Calculated properties

Task: estimate the PET-OMat-S (machine-learned potential) result for the (110) surface of Mg4ScZn5 in P4/mmm (6.9 Å film) (remark: doubtful: the cells may differ in a second way, such as a distortion that only some of them made, so their differences needn't come from the stated change).
Answer: surface energy per unit area 0.74 J m-2

Q: What does DFT-PBEsol give for a (010) film of AuAsTe (≈8-Å-thick layer with the outermost As substituted by Sb, indices in the ordered crystal's lattice basis)?
A: The ⟨dNN⟩ is 2.631 angstrom, the z_max − z_min of the atomic positions is 6.499 angstrom and the minimum distance d_min from a substitution site to any atom in the rest of the slab is 2.693 angstrom.